Simulation summary

Hf4RuRh3(1 0 0) surface (space group I4/mmm, #139), t_film = 11.3 Å | r2SCAN | specific surface energy 1.72 J/m2